First-principles data

Formula  Space group  System  Method  Remark  Highest zone-center phonon frequency [cm-1]
Sr2CdSb2  Cmc21  +1% uniaxial strain along [001]  DFT-HSE06  without LO-TO splitting  150
orthorhombic Y2SSe2  No. 71  -  DFT-PBEsol  without LO-TO splitting  266
orthorhombic Cd4HgS4Te  No. 44  biaxially strained by +2% in the (001) plane  DFT-PBEsol  without LO-TO splitting  269
monoclinic Cs2Ge2BrCl5  No. 8  -  DFT-PBEsol  without LO-TO splitting  302
rhombohedral Co2NiGe2  No. 160  +1.6% uniaxial strain parallel to [11-20]  DFT-r2SCAN  without LO-TO splitting  279
trigonal CaSn2Te3  No. 164  -  DFT-r2SCAN  without LO-TO splitting  185
orthorhombic CaYIr2Ga  No. 44  sheared by +3% between the [001] and [100] axes  DFT-r2SCAN  without LO-TO splitting  232
cubic Ag3SbO4  No. 218  +1% uniaxial strain parallel to [110]  DFT-r2SCAN  without LO-TO splitting  678
cubic YbPdAg4  No. 216  -  DFT-PBEsol  without LO-TO splitting  278
orthorhombic NbPt2  No. 71  +1.6% biaxial strain in (001), no Poisson relaxation  SOGGA11  without LO-TO splitting  162
trigonal NbTi5C6  No. 164  -1.5% uniaxial strain parallel to [0001]  DFT-r2SCAN  without LO-TO splitting  742
rhombohedral Ta2W5  No. 166  -  DFT-PBEsol  without LO-TO splitting  204
Al2PSb  P3m1  +3% biaxial strain in the (0001) plane  DFT-r2SCAN  without LO-TO splitting  407
cubic K6OTe2  No. 225  -  DFT-PBEsol  without LO-TO splitting  333
TiSn2Se6  C2/m  -2% biaxial strain in the (001) plane  r2SCAN+rVV10  without LO-TO splitting  277
hexagonal Al4SiC4  -  +3% axial strain along [1-100] at fixed cross-section  PBE0  without LO-TO splitting  926
tetragonal Sr2MnO2Cl2  No. 139  +1.6% uniaxial strain parallel to [001]  DFT-r2SCAN  without LO-TO splitting  497
tetragonal ZrVP  No. 139  -  DFT-HSE06  without LO-TO splitting  393
cubic Laves phase Cr2Zr  -  -  DFT-HSE06  without LO-TO splitting  323
tetragonal Ir5Al4Ge  No. 123  -1% uniaxial strain parallel to [110]  DFT-r2SCAN  doubtful: the k-mesh, or the interpolation on it, may be too coarse; without LO-TO splitting  433
cubic Hf6NiPt  No. 200  -  PET-OMat-S (machine-learned potential)  without LO-TO splitting  206
rhombohedral ordered Ga0.5Al0.5N  No. 160  biaxially strained by -1% in the (10-10) plane  DFT-PBEsol  without LO-TO splitting  792
Ga2Se2Te  R-3m  +1% biaxial strain in the (0001) plane  DFT (LDA)  without LO-TO splitting  223
tetragonal YRh2NiB  No. 123  +2% uniaxial strain parallel to [100]  DFT-HSE06  without LO-TO splitting  516